## initially bare a-InGaZnO4 after replacement of 6.0 O/nm² with Br (2 Br per O replaced), 1.16 nm² cell
r2SCAN+rVV10 results
remark: a rebuilt layer, which a real surface needn't reach; one patch of a glass that a learned potential made
vacuum level shift relative to the unmodified surface, referenced to the electrostatic potential deep in the slab: 0.63 eV